Calculated properties

Q: What does r2SCAN+rVV10 give for a wurtzite Al0.86Sc0.14N(0001) slab between two MoSi2(110) contacts held at equal potential (8 cation planes thick, ordered alloy with zigzag chains of the rarer cation, tetragonal MoSi2 strained to fit the film, abrupt single-domain model, at the interface that the polarization points away from) (remark: not checked against measurements; the electrode is strained by up to 7.5%; an electrode reconstructed)?
A: The areal density of N(film)–Si(electrode) contacts is 6.6 per nm², the min. contact length (film N to electrode Si) is 1.79 angstrom, the average N(film)–Si(electrode) contact distance is 1.85 angstrom, the areal density of N(film)–Mo(electrode) contacts is 4.9 per nm², the min. contact length (film N to electrode Mo) is 2.29 angstrom and the average N(film)–Mo(electrode) contact distance is 2.45 angstrom.